Relaxed structures from a DFT study of the etch step *RuO2Cl + *Cl → RuO2Cl2(g) (the Ru is an adatom, and takes Cl from the terrace) on Ru(10-10) with 1.1 Cl per nm² on its terrace

They can include metastable forms and reference structures, such as a clean host or a free molecule. Learned potentials proposed many of the starting structures, and made any amorphous part.

A slab (Cl2O2Ru65), relaxed in r2SCAN+rVV10 with the first 32 atoms held:
69
Lattice="10.788 0 0 -5.394 8.5036 0 0 0 22.5" pbc="T T F"
Ru 0 1.063 6
Ru 2.697 1.063 6
Ru 5.394 1.063 6
Ru 8.091 1.063 6
Ru -2.697 5.315 6
Ru 0 5.315 6
Ru 2.697 5.315 6
Ru 5.394 5.315 6
Ru -1.349 3.189 6.779
Ru 1.349 3.189 6.779
Ru 4.046 3.189 6.779
Ru 6.743 3.189 6.779
Ru -4.045 7.441 6.779
Ru -1.348 7.441 6.779
Ru 1.349 7.441 6.779
Ru 4.046 7.441 6.779
Ru 1.349 1.063 8.336
Ru 4.045 1.063 8.336
Ru 6.743 1.063 8.336
Ru 9.44 1.063 8.336
Ru -1.349 5.315 8.336
Ru 1.349 5.315 8.336
Ru 4.046 5.315 8.336
Ru 6.743 5.315 8.336
Ru 0 3.189 9.114
Ru 2.697 3.189 9.114
Ru 5.394 3.189 9.114
Ru 8.091 3.189 9.114
Ru -2.697 7.441 9.114
Ru 0 7.441 9.114
Ru 2.697 7.441 9.114
Ru 5.394 7.441 9.114
Ru 0.001 1.069 10.703
Ru 2.693 1.065 10.708
Ru 5.394 1.06 10.704
Ru 8.09 1.072 10.704
Ru -2.697 5.307 10.714
Ru -0.02 5.321 10.668
Ru 2.696 5.314 10.689
Ru 5.416 5.31 10.673
Ru 1.333 3.194 11.435
Ru 4.071 7.431 11.435
Ru -1.344 3.185 11.496
Ru 4.054 3.178 11.481
Ru 6.727 3.192 11.451
Ru -4.047 7.441 11.48
Ru -1.344 7.435 11.465
Ru 1.346 7.442 11.491
Ru 4.075 1.008 13.01
Ru 9.426 1.022 12.982
Ru 1.357 1.088 13.013
Ru 6.717 1.134 12.999
Ru -1.338 5.349 13.001
Ru 1.337 5.253 12.977
Ru 4.041 5.339 12.951
Ru 6.74 5.283 13.002
Ru 8.093 3.19 13.747
Ru -2.672 7.445 13.692
Ru 2.689 7.464 13.736
Ru -0.033 3.184 13.763
Ru 2.694 3.201 13.776
Ru 5.341 3.231 13.82
Ru 0.018 7.396 13.826
Ru 5.398 7.448 13.756
Ru 2.756 5.33 15.127
O 1.455 6.924 15.215
O 3.917 3.689 15.265
Cl -1.383 3.096 15.726
Cl 4.676 6.811 15.943

A slab (Cl2O2Ru65), relaxed in r2SCAN+rVV10 with the first 32 atoms held:
69
Lattice="10.788 0 0 -5.394 8.5036 0 0 0 22.5" pbc="T T F"
Ru 0 1.063 6
Ru 2.697 1.063 6
Ru 5.394 1.063 6
Ru 8.091 1.063 6
Ru -2.697 5.315 6
Ru 0 5.315 6
Ru 2.697 5.315 6
Ru 5.394 5.315 6
Ru -1.349 3.189 6.779
Ru 1.349 3.189 6.779
Ru 4.046 3.189 6.779
Ru 6.743 3.189 6.779
Ru -4.045 7.441 6.779
Ru -1.348 7.441 6.779
Ru 1.349 7.441 6.779
Ru 4.046 7.441 6.779
Ru 1.349 1.063 8.336
Ru 4.045 1.063 8.336
Ru 6.743 1.063 8.336
Ru 9.44 1.063 8.336
Ru -1.349 5.315 8.336
Ru 1.349 5.315 8.336
Ru 4.046 5.315 8.336
Ru 6.743 5.315 8.336
Ru 0 3.189 9.114
Ru 2.697 3.189 9.114
Ru 5.394 3.189 9.114
Ru 8.091 3.189 9.114
Ru -2.697 7.441 9.114
Ru 0 7.441 9.114
Ru 2.697 7.441 9.114
Ru 5.394 7.441 9.114
Ru 5.39 1.049 10.709
Ru 0.003 1.06 10.699
Ru 2.696 1.06 10.709
Ru 8.089 1.064 10.702
Ru -2.697 5.324 10.712
Ru -0.019 5.331 10.669
Ru 2.7 5.314 10.687
Ru 5.419 5.31 10.669
Ru 1.328 3.197 11.449
Ru 4.069 7.438 11.433
Ru -1.345 3.18 11.478
Ru 4.055 3.184 11.46
Ru 6.736 3.189 11.465
Ru -4.055 7.444 11.476
Ru -1.342 7.428 11.491
Ru 1.357 7.433 11.485
Ru 4.047 5.34 12.941
Ru 4.067 1.043 12.985
Ru 9.422 1.04 13
Ru 1.36 1.059 13.011
Ru 6.697 1.096 13.011
Ru -1.329 5.295 13.007
Ru 1.34 5.289 12.991
Ru 6.741 5.321 13.001
Ru -0.01 3.173 13.696
Ru 8.076 3.192 13.678
Ru -2.671 7.442 13.732
Ru 2.7 7.472 13.74
Ru 2.67 3.205 13.767
Ru 5.384 3.23 13.811
Ru 5.367 7.452 13.776
Ru -0.015 7.389 13.915
Ru 2.808 5.33 15.125
O 3.94 3.661 15.228
O 1.584 6.944 15.261
Cl -1.526 7.552 15.79
Cl 4.801 6.693 15.958

A slab (Cl2O2Ru65, net moment 0.5 μB), relaxed in r2SCAN+rVV10 with the first 32 atoms held:
69
Lattice="10.788 0 0 -5.394 8.5036 0 0 0 22.5" pbc="T T F"
Ru 0 1.063 6
Ru 2.697 1.063 6
Ru 5.394 1.063 6
Ru 8.091 1.063 6
Ru -2.697 5.315 6
Ru 0 5.315 6
Ru 2.697 5.315 6
Ru 5.394 5.315 6
Ru -1.349 3.189 6.779
Ru 1.349 3.189 6.779
Ru 4.046 3.189 6.779
Ru 6.743 3.189 6.779
Ru -4.045 7.441 6.779
Ru -1.348 7.441 6.779
Ru 1.349 7.441 6.779
Ru 4.046 7.441 6.779
Ru 1.349 1.063 8.336
Ru 4.045 1.063 8.336
Ru 6.743 1.063 8.336
Ru 9.44 1.063 8.336
Ru -1.349 5.315 8.336
Ru 1.349 5.315 8.336
Ru 4.046 5.315 8.336
Ru 6.743 5.315 8.336
Ru 0 3.189 9.114
Ru 2.697 3.189 9.114
Ru 5.394 3.189 9.114
Ru 8.091 3.189 9.114
Ru -2.697 7.441 9.114
Ru 0 7.441 9.114
Ru 2.697 7.441 9.114
Ru 5.394 7.441 9.114
Ru 5.391 1.049 10.708
Ru 0.004 1.059 10.699
Ru 2.697 1.061 10.709
Ru 8.089 1.064 10.702
Ru -2.697 5.323 10.71
Ru -0.018 5.331 10.667
Ru 2.7 5.314 10.686
Ru 5.418 5.309 10.667
Ru 1.328 3.197 11.448
Ru 4.071 7.437 11.434
Ru -1.345 3.18 11.476
Ru 4.053 3.185 11.46
Ru 6.736 3.188 11.464
Ru -4.054 7.445 11.476
Ru -1.343 7.429 11.489
Ru 1.357 7.433 11.486
Ru 4.045 5.339 12.94
Ru 4.069 1.046 12.984
Ru 9.423 1.041 12.995
Ru 1.361 1.065 13.008
Ru 6.699 1.092 13.006
Ru -1.33 5.297 12.999
Ru 1.341 5.289 12.99
Ru 6.737 5.319 12.995
Ru -0.01 3.173 13.7
Ru 8.077 3.196 13.684
Ru -2.671 7.438 13.73
Ru 2.701 7.476 13.739
Ru 2.67 3.203 13.768
Ru 5.38 3.234 13.813
Ru 5.369 7.446 13.774
Ru -0.013 7.389 13.914
Ru 2.807 5.333 15.124
O 3.935 3.663 15.231
O 1.587 6.948 15.261
Cl -1.527 7.544 15.792
Cl 4.792 6.706 15.965

A slab (Cl2O2Ru65), relaxed in r2SCAN+rVV10 with the first 32 atoms held:
69
Lattice="10.788 0 0 -5.394 8.5036 0 0 0 22.5" pbc="T T F"
Ru 0 1.063 6
Ru 2.697 1.063 6
Ru 5.394 1.063 6
Ru 8.091 1.063 6
Ru -2.697 5.315 6
Ru 0 5.315 6
Ru 2.697 5.315 6
Ru 5.394 5.315 6
Ru -1.349 3.189 6.779
Ru 1.349 3.189 6.779
Ru 4.046 3.189 6.779
Ru 6.743 3.189 6.779
Ru -4.045 7.441 6.779
Ru -1.348 7.441 6.779
Ru 1.349 7.441 6.779
Ru 4.046 7.441 6.779
Ru 1.349 1.063 8.336
Ru 4.045 1.063 8.336
Ru 6.743 1.063 8.336
Ru 9.44 1.063 8.336
Ru -1.349 5.315 8.336
Ru 1.349 5.315 8.336
Ru 4.046 5.315 8.336
Ru 6.743 5.315 8.336
Ru 0 3.189 9.114
Ru 2.697 3.189 9.114
Ru 5.394 3.189 9.114
Ru 8.091 3.189 9.114
Ru -2.697 7.441 9.114
Ru 0 7.441 9.114
Ru 2.697 7.441 9.114
Ru 5.394 7.441 9.114
Ru 0.001 1.064 10.693
Ru 2.697 1.065 10.708
Ru 5.388 1.058 10.703
Ru 8.089 1.067 10.694
Ru -2.695 5.312 10.724
Ru -0.024 5.324 10.679
Ru 2.692 5.311 10.689
Ru 5.419 5.308 10.67
Ru 1.328 3.193 11.444
Ru 4.071 7.436 11.43
Ru -1.344 3.181 11.486
Ru 4.054 3.185 11.473
Ru 6.733 3.191 11.46
Ru -1.344 7.425 11.484
Ru 1.343 7.445 11.485
Ru -4.047 7.451 11.476
Ru 4.045 5.344 12.948
Ru 4.069 1.017 13.007
Ru 9.423 1.026 12.984
Ru 1.363 1.089 13.007
Ru 6.707 1.13 12.997
Ru -1.339 5.333 13.037
Ru 1.35 5.272 12.978
Ru 6.724 5.311 12.994
Ru -0.006 3.13 13.733
Ru 8.075 3.14 13.726
Ru -2.689 7.449 13.698
Ru 2.683 7.468 13.729
Ru 2.694 3.215 13.776
Ru 5.351 3.237 13.819
Ru 0.031 7.419 13.824
Ru 5.394 7.456 13.767
Ru 2.784 5.344 15.127
O 1.483 6.934 15.228
O 3.934 3.694 15.257
Cl -1.374 4.136 15.468
Cl 4.753 6.767 15.96

A slab (Cl2O2Ru65, net moment 0.7 μB), relaxed in r2SCAN+rVV10 with the first 32 atoms held:
69
Lattice="10.788 0 0 -5.394 8.5036 0 0 0 22.5" pbc="T T F"
Ru 0 1.063 6
Ru 2.697 1.063 6
Ru 5.394 1.063 6
Ru 8.091 1.063 6
Ru -2.697 5.315 6
Ru 0 5.315 6
Ru 2.697 5.315 6
Ru 5.394 5.315 6
Ru -1.349 3.189 6.779
Ru 1.349 3.189 6.779
Ru 4.046 3.189 6.779
Ru 6.743 3.189 6.779
Ru -4.045 7.441 6.779
Ru -1.348 7.441 6.779
Ru 1.349 7.441 6.779
Ru 4.046 7.441 6.779
Ru 1.349 1.063 8.336
Ru 4.045 1.063 8.336
Ru 6.743 1.063 8.336
Ru 9.44 1.063 8.336
Ru -1.349 5.315 8.336
Ru 1.349 5.315 8.336
Ru 4.046 5.315 8.336
Ru 6.743 5.315 8.336
Ru 0 3.189 9.114
Ru 2.697 3.189 9.114
Ru 5.394 3.189 9.114
Ru 8.091 3.189 9.114
Ru -2.697 7.441 9.114
Ru 0 7.441 9.114
Ru 2.697 7.441 9.114
Ru 5.394 7.441 9.114
Ru 0.001 1.068 10.702
Ru 2.694 1.066 10.707
Ru 5.395 1.06 10.704
Ru 8.091 1.072 10.704
Ru -2.697 5.307 10.711
Ru -0.019 5.321 10.667
Ru 2.696 5.313 10.688
Ru 5.415 5.309 10.671
Ru 1.332 3.194 11.434
Ru 4.072 7.432 11.437
Ru -1.344 3.186 11.494
Ru 4.053 3.179 11.48
Ru 6.728 3.192 11.454
Ru -4.047 7.443 11.478
Ru -1.345 7.435 11.463
Ru 1.348 7.441 11.489
Ru 4.04 5.337 12.95
Ru 4.076 1.011 13.007
Ru 9.426 1.026 12.98
Ru 1.358 1.09 13.009
Ru 6.714 1.124 12.996
Ru -1.337 5.347 12.994
Ru 1.34 5.256 12.976
Ru 6.739 5.29 12.996
Ru 8.093 3.191 13.745
Ru -2.672 7.443 13.695
Ru 2.692 7.466 13.735
Ru -0.033 3.178 13.762
Ru 2.692 3.198 13.776
Ru 5.342 3.233 13.819
Ru 0.021 7.39 13.83
Ru 5.4 7.441 13.758
Ru 2.757 5.33 15.127
O 1.459 6.925 15.218
O 3.911 3.687 15.265
Cl -1.382 3.135 15.73
Cl 4.666 6.819 15.95

A slab (Cl2O2Ru65, net moment 0.3 μB), relaxed in r2SCAN+rVV10 with the first 32 atoms held:
69
Lattice="10.788 0 0 -5.394 8.5036 0 0 0 22.5" pbc="T T F"
Ru 0 1.063 6
Ru 2.697 1.063 6
Ru 5.394 1.063 6
Ru 8.091 1.063 6
Ru -2.697 5.315 6
Ru 0 5.315 6
Ru 2.697 5.315 6
Ru 5.394 5.315 6
Ru -1.349 3.189 6.779
Ru 1.349 3.189 6.779
Ru 4.046 3.189 6.779
Ru 6.743 3.189 6.779
Ru -4.045 7.441 6.779
Ru -1.348 7.441 6.779
Ru 1.349 7.441 6.779
Ru 4.046 7.441 6.779
Ru 1.349 1.063 8.336
Ru 4.045 1.063 8.336
Ru 6.743 1.063 8.336
Ru 9.44 1.063 8.336
Ru -1.349 5.315 8.336
Ru 1.349 5.315 8.336
Ru 4.046 5.315 8.336
Ru 6.743 5.315 8.336
Ru 0 3.189 9.114
Ru 2.697 3.189 9.114
Ru 5.394 3.189 9.114
Ru 8.091 3.189 9.114
Ru -2.697 7.441 9.114
Ru 0 7.441 9.114
Ru 2.697 7.441 9.114
Ru 5.394 7.441 9.114
Ru 0 1.069 10.7
Ru 2.699 1.061 10.7
Ru 5.393 1.063 10.708
Ru 8.086 1.062 10.7
Ru -2.706 5.318 10.686
Ru 0.001 5.308 10.695
Ru 2.709 5.321 10.683
Ru 5.392 5.308 10.702
Ru -1.371 3.183 11.451
Ru 1.372 3.187 11.451
Ru 4.041 3.189 11.455
Ru 6.75 3.187 11.461
Ru -4.049 7.433 11.471
Ru -1.351 7.441 11.498
Ru 1.351 7.447 11.487
Ru 4.046 7.436 11.476
Ru 1.363 1.05 12.987
Ru 9.42 1.044 12.991
Ru 4.029 1.111 13.002
Ru 6.754 1.096 13.009
Ru -1.327 5.305 12.97
Ru 1.334 5.327 12.96
Ru 4.046 5.296 12.996
Ru 6.746 5.299 13.002
Ru 5.398 3.192 13.705
Ru -2.721 7.432 13.727
Ru -0.02 7.442 13.727
Ru 5.396 7.444 13.69
Ru 0 3.123 13.78
Ru 2.686 3.241 13.807
Ru 8.105 3.249 13.818
Ru 2.704 7.448 13.759
O -1.331 3.704 15.238
Ru 0.086 5.186 15.243
O 1.339 3.606 15.252
Cl -1.43 7.021 15.796
Cl 1.937 6.605 15.888

A slab (Cl2O2Ru65, net moment 0.1 μB), relaxed in r2SCAN+rVV10 with the first 32 atoms held:
69
Lattice="10.788 0 0 -5.394 8.5036 0 0 0 22.5" pbc="T T F"
Ru 0 1.063 6
Ru 2.697 1.063 6
Ru 5.394 1.063 6
Ru 8.091 1.063 6
Ru -2.697 5.315 6
Ru 0 5.315 6
Ru 2.697 5.315 6
Ru 5.394 5.315 6
Ru -1.349 3.189 6.779
Ru 1.349 3.189 6.779
Ru 4.046 3.189 6.779
Ru 6.743 3.189 6.779
Ru -4.045 7.441 6.779
Ru -1.348 7.441 6.779
Ru 1.349 7.441 6.779
Ru 4.046 7.441 6.779
Ru 1.349 1.063 8.336
Ru 4.045 1.063 8.336
Ru 6.743 1.063 8.336
Ru 9.44 1.063 8.336
Ru -1.349 5.315 8.336
Ru 1.349 5.315 8.336
Ru 4.046 5.315 8.336
Ru 6.743 5.315 8.336
Ru 0 3.189 9.114
Ru 2.697 3.189 9.114
Ru 5.394 3.189 9.114
Ru 8.091 3.189 9.114
Ru -2.697 7.441 9.114
Ru 0 7.441 9.114
Ru 2.697 7.441 9.114
Ru 5.394 7.441 9.114
Ru -0.01 1.063 10.681
Ru 2.693 1.063 10.697
Ru 5.402 1.063 10.691
Ru 8.082 1.063 10.694
Ru -2.7 5.32 10.705
Ru 0.003 5.315 10.701
Ru 2.694 5.309 10.705
Ru 5.397 5.315 10.701
Ru -1.35 3.189 11.455
Ru 1.342 3.195 11.475
Ru 4.057 3.19 11.472
Ru 6.738 3.184 11.467
Ru -4.052 7.434 11.475
Ru -1.337 7.439 11.473
Ru 1.344 7.445 11.467
Ru 4.044 7.44 11.455
Ru 1.375 1.063 12.937
Ru 4.029 1.063 12.995
Ru 6.737 1.063 12.999
Ru 9.424 1.063 12.992
Ru -1.334 5.289 13
Ru 1.335 5.342 12.994
Ru 4.06 5.341 13
Ru 6.729 5.287 12.994
Ru 5.403 3.181 13.732
Ru 8.111 3.193 13.687
Ru 0.008 7.449 13.732
Ru 2.717 7.436 13.687
Ru -0.041 3.125 13.803
Ru 2.709 3.22 13.794
Ru -2.685 7.409 13.795
Ru 5.353 7.505 13.803
O 1.255 2.619 15.199
O -4.139 8.013 15.199
Ru 2.524 1.064 15.258
Cl 4.161 2.816 15.831
Cl -1.233 7.815 15.83

A slab (Cl2O2Ru65, net moment 0.3 μB), relaxed in r2SCAN+rVV10 with the first 32 atoms held:
69
Lattice="10.788 0 0 -5.394 8.5036 0 0 0 22.5" pbc="T T F"
Ru 0 1.063 6
Ru 2.697 1.063 6
Ru 5.394 1.063 6
Ru 8.091 1.063 6
Ru -2.697 5.315 6
Ru 0 5.315 6
Ru 2.697 5.315 6
Ru 5.394 5.315 6
Ru -1.349 3.189 6.779
Ru 1.349 3.189 6.779
Ru 4.046 3.189 6.779
Ru 6.743 3.189 6.779
Ru -4.045 7.441 6.779
Ru -1.348 7.441 6.779
Ru 1.349 7.441 6.779
Ru 4.046 7.441 6.779
Ru 1.349 1.063 8.336
Ru 4.045 1.063 8.336
Ru 6.743 1.063 8.336
Ru 9.44 1.063 8.336
Ru -1.349 5.315 8.336
Ru 1.349 5.315 8.336
Ru 4.046 5.315 8.336
Ru 6.743 5.315 8.336
Ru 0 3.189 9.114
Ru 2.697 3.189 9.114
Ru 5.394 3.189 9.114
Ru 8.091 3.189 9.114
Ru -2.697 7.441 9.114
Ru 0 7.441 9.114
Ru 2.697 7.441 9.114
Ru 5.394 7.441 9.114
Ru 0.004 1.064 10.7
Ru 2.698 1.063 10.708
Ru 5.391 1.065 10.7
Ru 8.092 1.057 10.699
Ru -2.695 5.322 10.702
Ru -0.012 5.309 10.683
Ru 2.696 5.322 10.695
Ru 5.403 5.311 10.686
Ru -1.349 3.194 11.476
Ru 1.346 3.183 11.488
Ru 4.048 3.189 11.498
Ru 6.746 3.196 11.47
Ru -4.053 7.443 11.461
Ru -1.344 7.441 11.456
Ru 1.325 7.443 11.452
Ru 4.068 7.446 11.451
Ru 1.337 1.03 13.009
Ru 4.061 1.016 13.002
Ru 6.728 1.078 12.987
Ru 9.457 1.081 12.992
Ru -1.349 5.335 12.997
Ru 1.361 5.303 12.961
Ru 4.024 5.325 12.972
Ru 6.739 5.33 13.002
Ru 2.715 3.188 13.727
Ru 5.418 3.195 13.727
Ru 8.088 3.185 13.689
Ru -2.703 7.437 13.706
Ru -0.008 3.181 13.757
Ru 0.016 7.391 13.806
Ru 5.385 7.381 13.82
Ru 2.691 7.505 13.779
Ru 2.617 5.443 15.244
O 4.029 6.93 15.235
O 1.361 7.023 15.256
Cl 4.137 3.613 15.798
Cl 0.771 4.015 15.888
